Calculated properties

According to DD-r2SCAN, the Os_Hf defect in monoclinic hafnia (μ_tot(q = -3) = 1 μB, μ_tot(q = -4) = 0 μB, q = -3 in a metastable atomic configuration) (remark: one charge is never the lowest (negative U); the host also self-traps holes; such values missed their lab check) has an emission width at 0 K (hole capture at charge -4) of 0.51 eV.

At the HSE06 level, Mg on Si's site in diamond cubic Si in Fd-3m (net spin 2 μB at charge 0 and 1 μB at charge -1) (remark: the spin is unsure; such values missed their lab check) shows an emission width at 0 K (hole capture at charge -1) of 0.11 eV.